AlN (space group P6₃mc), ordered alloy with Sb substituting for 1 of 8 N atoms, wurtzite, charge-neutral Al₈N₇Sb supercell, space group P3m1, uniaxial tension along [0001], other stress components relaxed by RPBE => true tensile stress (at 9.1% tensile strain) 18.4 GPa